{"formula": "beta-As2Te3", "sg": "R-3m, rhombohedral", "case": "Nb replacing Te (Nb_Te) (6-fold site), 1/21 substitution", "xc": "LDA", "remark": "doubtful: it includes the strain energy of another functional's geometry", "energy of substitution [eV]": 1.65}